* Ce₂Ru₉Zn₈ (R3̄m): DFT-r2SCAN net magnetic moment μ 0.32 μ_B/atom
* WF3 (Pm-3m): DFT-HSE06 maximum local magnetic moment 1.45 μ_B, magnetization 0.00 T, min(E_non-FM) − EFM -181 meV per magnetic atom
* BaSrTaMoO₆ (F4̄3m): r2SCAN+rVV10 formation energy per atom -3.04 eV atom⁻¹
* La2ZnPtO6 (P21/c): DFT-PBE net magnetic moment μ 0.00 μ_B/atom